Simulation summary

hcp elemental cadmium | r²SCAN+D3(BJ) (remark: without LO-TO splitting) | maximum zone-center phonon frequency (no LO-TO splitting): 94 cm^-1
C5HfNb3W (R3m, no. 160), (0001) biaxial strain, ε = -1% | MACE-MPA-0 (machine-learned potential) | strain energy: 3.719 meV atom⁻¹ | average in-plane normal stress (+ tensile, − compressive): -5.244 GPa
HfMg4O8Zr (C2/m, no. 12), using the Mg4HfTiO8 cell parameters | r²SCAN+rVV10 (remark: doubtful) | hole effective mass mh* harmonically averaged over directions: 1.801 m_e
Ti3Ir3GeSi2 (P-6), +2% biaxial strain in the (0001) plane, other dimensions held | rSCAN | theoretical VBM–CBM gap: 0.00 eV
O8SiWZr2 (R3m, no. 160), +1.5% strain applied along the [0001] axis | WC (remark: doubtful: the average over energy may be far from the value at the Fermi level itself, and can even change the other way) | density of states within about 0.4 eV of the Fermi energy: 0.319 states/eV per atom
TiAl3C3 (P63/mmc), -1% biaxial strain in the (0001) plane | DFT (PBE) (remark: doubtful: the average over energy may be far from the value at the Fermi level itself, and can even change the other way) | density of states within about 0.4 eV of the Fermi energy: 0.214 states/eV per atom
Zr2TiN (P63/mmc) | RPBE | density of states within about 0.2 eV of the Fermi energy: 0.869 states/eV per atom
MoS8WZr2 (P3m1, no. 156), +1.5% strain applied along the [1-100] axis | PBE+D3(BJ) (remark: doubtful) | density of states within about 0.4 eV of the Fermi energy: 0.157 states/eV per atom